With LAK, we obtain for CuAu-type LiBi (r²SCAN geometry) a specific Sharvin conductance, (001) plane of 0.434 ×10¹⁵ S/m², a specific Sharvin conductance, (100) plane of 0.767 ×10¹⁵ S/m², a specific Sharvin conductance, (110) plane of 0.867 ×10¹⁵ S/m², a specific Sharvin conductance, (101) plane of 0.710 ×10¹⁵ S/m² and a specific Sharvin conductance, (111) plane of 0.834 ×10¹⁵ S/m². With r²SCAN+rVV10, we obtain for one Zr atom on free-standing pristine monolayer 1T-HfS2 (at the transition state for passing through) (remark: the spin state depends on the k-mesh) a Hirshfeld-partitioned spin magnetization on Zr of 0.21 Bohr magnetons and a total spin moment of the cell of 2 Bohr magnetons. With scalar-relativistic ωB97M-V, we obtain for the boron–nitrogen neutral-atom pair in isolation (lowest electronic state obtained, classical binary collision, repulsive part of the potential only, energy in the centre-of-mass frame) (remark: not checked against measurements) a σ$_{MT}$(E = 100 eV) of 1.12 Å², a σ$_{MT}$(E = 300 eV) of 0.501 Å², a σ$_{MT}$(E = 1000 eV) of 0.175 Å² and a σ$_{MT}$(E = 3000 eV) of 0.0550 Å². With HSE06 hybrid DFT, we obtain for the B interstitial in monoclinic HfO$_{2}$ (charge +2, spin 1/2, about C1 symmetry, nucleus: O with 1 B at 1.44 Å and 3 Hf at 2.15 to 2.26 Å, 1.44 Å from the atom with the most spin) (remark: this charge is never the stable one) an isotropic hyperfine interaction with the oxygen-17 nucleus of -34.4 MHz, a ¹⁷O anisotropic hfi parameter (A∥ − a)/2 of -10.8 MHz, a nuclear quadrupole coupling constant of ¹⁷O of -2.93 MHz, a η$_{EFG}$ of 0.58, a N↑ − N↓ in the atom's Voronoi cell of 0.066 electrons and a spin-up minus spin-down s occupation in the atom's PAW sphere of 0.004 electrons. With r2SCAN meta-GGA, we obtain for Yb-doped wurtzite AlN with Yb on 8.33% of cation sites (relaxed lattice parameters and positions (zero stress), one Al$_{44}$Yb$_{4}$N$_{48}$ SQS, no configurational averaging) (remark: not checked against measurements) a lattice constant a of 3.163 Å and a unit-cell edge c of 5.019 Å. With GGA-PBEsol, we obtain for Be-alloyed rock-salt MgO containing 8 Be in place of Mg per 16 formula units (stress-free P1 cell, most stable ordering found, pseudocubic frame with a ≤ b ≤ c) (remark: not checked against measurements; the rock-salt cell is probably only metastable; the rock-salt cell is far from its ideal form) an a of 3.950 Å, a lattice constant b of 4.309 Å, a cell parameter along the c axis of 4.349 Å, a V$_{f}$.u. of 18.49 Å3 and a max. cell-angle deviation from 90° of 1.5 degrees. Calculations on an isolated pair of neutral Br and Ta atoms (lowest electronic state found, classical scattering by the repulsive part of the potential, by centre-of-mass energy) with scalar-relativistic Hartree-Fock (remark: not checked against measurements) yield a σ$_{MT}$(E = 100 eV) of 5.04 Å², a σ$_{MT}$(E = 300 eV) of 3.16 Å², a σ$_{MT}$(E = 1000 eV) of 1.75 Å² and a σ$_{MT}$(E = 3000 eV) of 0.975 Å². Calculations on the recoil ejection of Cl from the surface of H/Si(100)-(2×1) (1 H per dimer atom, then H → Cl at 5.1 nm⁻²) (outward normal impulse on an outermost chlorine atom bound to 1 surface silicon atom, 1.18 nm² simulation cell at 0 K) with PBEsol on r²SCAN geometries (remark: the same calculation in r2SCAN missed its lab check on differences between elements' cohesive energies) yield a ΔE for removal of neutral Cl to infinity (all atoms frozen) of 4.36 eV. Calculations on the reaction MoOF4 → MoOF3* + F* (opening one of the surface's Si-O bonds) on amorphous SiO$_{2}$ with 4.1 OH/nm² (surface cell area 1.45 nm²) with r²SCAN+rVV10 (remark: this method missed its lab check on barriers; one patch of a glass that a learned potential made; the slab has a lower form) yield an E$_{a}$ from the adsorbed state of 0.81 eV and a saddle-point energy relative to the isolated reactants of -0.25 eV. Calculations on a C atom (bonded to H and 2 C, and to Ir of the surface; one of 6 alike) of intact adsorbed benzene on pristine Ir(111) (surface coverage 0.98 nm⁻²) with RPBE ΔSCF on r²SCAN+rVV10 geometries (remark: its lab check passed, but had no case like this) yield a BE(C 1s) relative to the Fermi edge with single-line experimental calibration of 284.27 eV. Calculations on diffusion of the Al vacancy along the coincidence interface of NiAl(110) with Si-terminated 3C-SiC(111) (domain-matched at 10:14 surface unit cells, 10.9° twist, SiC carrying strains of 1.4% and -0.6%) with RPBE (remark: the same calculation in r2SCAN missed its lab check; an idealized interface) yield a point-defect segregation energy from bulk NiAl (negative if exothermic) of -0.44 eV. Calculations on *Ru(CH$_{2}$CHCCH$_{2}$) → *Ru + *CH$_{2}$CHCCH$_{2}$ on Ru(10$\bar{1}$5) with rev-vdW-DF2 yield a transition-state Ru–C bond length for the bond being broken of 2.39 Å, a TS imaginary mode frequency with a frozen slab (absolute value) of 116 cm^-1, a net charge on the adsorbate at the saddle point (Bader partitioning) of -0.53 e and a zero-point energy correction to the forward activation energy of -0.04 eV. With scalar-relativistic CCSD(T), we obtain for the oxygen–gold neutral-atom pair in isolation (lowest state found, referenced to the free atoms) (remark: not checked against measurements) a V(r = 0.5 Å) of 964.2 eV, a V(r = 0.6 Å) of 526.2 eV, a V(r = 0.7 Å) of 295.9 eV, a V(r = 0.8 Å) of 172.4 eV, a V(r = 0.9 Å) of 102.7 eV and a V(r = 1 Å) of 61.26 eV. With ωB97X-D3(BJ), we obtain for gaseous Ni(C2H4)(CO)3⁻ (doublet, in loosely held pieces, anion of: tricarbonyl(ethylene)nickel) a zero-point energy of 2.036 eV. With binary-encounter-Bethe (BEB) theory on Hartree-Fock orbitals with an ωB97M-V threshold, we obtain for gaseous Ge2H6 (name: digermane) (remark: not checked against measurements) a total electron-impact ionization cross section at 100 eV of 8.46 Å², a total electron-impact ionization cross section at 200 eV of 6.16 Å², a total electron-impact ionization cross section at 500 eV of 3.38 Å² and a total electron-impact ionization cross section at 1000 eV of 1.99 Å². Calculations on the open step along [11-2] on the (111) surface of NiSi2 (fluorite structure, unreconstructed, terrace ending in a whole Si-Ni-Si layer, one layer high, from the vicinal (021) surface with terraces 3.8 Å wide, third lowest-energy edge termination in PBEsol at midway chemical potentials, whose least coordinated atom is Si with 4 neighbours, stoichiometric) with r²SCAN+rVV10 on rescaled PBEsol geometries (remark: this method missed its lab check) yield an E$_{step}$ per period along the step of 1571 meV and a step energy per unit length of 238.6 meV/Å.